Bi2Te (space group P-3m1), wavelength: 250, thickness: 10 by r2SCAN => optical reflectance for 250 nm light 58 %, plasmonic quality factor −ε1/ε2 at 250 nm 1.30, perceptual lightness L* 91, red–green coordinate a* -1, CIE b* 1, CIELAB chroma 1